red lead (O<sub>4</sub>Pb<sub>3</sub>) | HSE06 hybrid DFT (remark: doubtful: it includes the strain energy of another functional's geometry) | formation energy per atom -1.01 eV per atom; vs measured: formation enthalpy -718.4 kJ/mol (298.15 K)
Sr3CuSn3 in P-1, neutral Sn vacancy (next to 3 Cu), 28-atom cell | optPBE-vdW | mean density of states in a window of roughly ±0.4 eV centred on E<sub>F</sub> 0.363 states/eV per atom
HgTi, (101)-oriented slab, about 14 Å thick, with Cd for the outermost Hg | WC | mean density of states in a window of roughly ±0.2 eV centred on E<sub>F</sub> 1.124 states/eV per atom | degree of spin polarisation around E<sub>F</sub> 1.81 % | largest single-site spin moment (m<sub>max</sub>) 1.333 Bohr magnetons
NiAuIn4 in P4/mmm, neutral Au vacancy, 24-atom cell, from the pure elements | DFT (PBEsol) | ΔE<sub>f</sub> 1.25 eV